DFT results

| crystal | case | theory | remark | result |
|---|---|---|---|---|
| reduced-density amorphous InGaZnO₄ (ρ = 5.24 g cm⁻³) | O atom (neighbours Zn at 1.86 Å (which has 4 O), Zn at 1.95 Å (4 O), In at 2.05 Å (5 O); 2.39 Å from the defect) at interstitial H (charge 0; as H on metal; nearest metals Zn at 1.8 Å, Ga at 3.1 Å, Zn at 3.2 Å, In at 3.2 Å and In at 3.3 Å) | r²SCAN | a learned potential made the glass; this form is never the stable one in HSE06 | ¹⁷O a_iso -55.0 MHz; ¹⁷O hyperfine principal value (smallest in magnitude) -29.0 MHz; ¹⁷O hyperfine principal value (intermediate in magnitude) -29.0 MHz; principal ¹⁷O HFCC (largest in magnitude) -107 MHz |
| the gas-phase reaction Cu(thd)2 + HF → CuF(thd) + Hthd | thd: 2,2,6,6-tetramethyl-3,5-heptanedionato | r²SCAN-D4//PBE0-D3(BJ) | not checked against measurements | reaction enthalpy change, ΔH_rxn (298 K) 75.0 kJ/mol |
| gaseous ZrI3⁺ | singlet, cation of: zirconium triiodide | ωB97X-D3(BJ) | - | r(Zr-I) (center to ligand) 2.574 Å; I–Zr–I angle 110 deg |
| SiH2Cl2 adsorbed on bare cubic TaN(100), distorted | coverage 0.65 per nm², intact | rev-vdW-DF2 | the same calculation in r2SCAN+rVV10 missed its lab check; the thin slab distorts; the surface is metastable, as it has a lower form; at best metastable, as a reacted form is lower in r2SCAN+rVV10 | E_slab+ads − E_slab − E_ads,free -2.22 eV |
| reaction H2* → 2 H* on Ru(0001) precovered with 1.3 cymene per nm² | 1.59 nm² cell, cymene: p-cymene | RPBE//rev-vdW-DF2 | the top lies below the separated reactants or products | Ea of the reverse step, with the products adsorbed apart as the reference 0.73 eV; saddle-point energy with respect to the gaseous reactant -0.21 eV |
| gas-phase dissociative electron attachment e⁻ + ZnMe2(PMe3) → ZnMe(PMe3)⁻ (as loosely held pieces) + CH3 | - | r²SCAN-D4//ωB97X-D3(BJ) | not checked against measurements | Eth (thermochemical, 0 K) 2.30 eV |
| clean W(110) surface | reaction [C3H9O3Si]* + Hf(NMe2)4 → NMe2* + [C3H9O3Si]Hf(NMe2)3* (Hf(NMe2)4 = tetrakis(dimethylamido)hafnium) at a full inhibitor layer of trimethoxy(phenyl)silane (bound by SiPh(OMe)3 → SiC9H13O3* + ½ H2; 1.3 per nm²), 1.48 nm² slab cell, gas phase at 10 Pa | transition-state theory on rev-vdW-DF2//r²SCAN+rVV10 | not checked against measurements; from a constrained structure, not a true saddle; the product can fall back, so it assumes a further step that takes 1 s; with estimated vibrations | log10 of the site-normalized net reaction rate in s⁻¹ at 150 °C, with competing channels neglected -10.7; log10 of the site-normalized net reaction rate in s⁻¹ at 250 °C, with competing channels neglected -9.9; log10 of the site-normalized net reaction rate in s⁻¹ at 350 °C, with competing channels neglected -10.0 |
| antipolar orthorhombic (Pbca) ZrO2 with Y on 12.5% of the cation sites and compensating vacancies on 3.12% of the O sites, with the dopants filling adjacent cation planes in turn, normal to the polar phase's b axis | variable-cell relaxation to zero stress, Zr₂₈Y₄O₆₂ supercell | r²SCAN+rVV10 | - | ECN of Y 6.5; average length of bonds to Y 2.275 Å; ECN of Zr 6.6; average length of bonds to Zr 2.145 Å; ECN of O 3.4; average length of bonds to O 2.154 Å |